First-principles data

NiPd5C2 (C2); r2SCAN+rVV10 (remark: doubtful: it includes the strain energy of another functional's geometry); ΔH_mix relative to Ni3C (R-3c) and Pd3C (R-3c): 28.01 meV per atom
Ni5PdC2 (C2); r2SCAN+rVV10 (remark: doubtful: it includes the strain energy of another functional's geometry); ΔH_mix relative to Ni3C (R-3c) and Pd3C (R-3c): 33.66 meV per atom